Simulation summary

| crystal | space group | theory | average nearest-neighbor distance around Ge (CN = 5) [Å] |
|---|---|---|---|
| Ti2Co3NiSi3Ge | P1 | r2SCAN | 2.289 |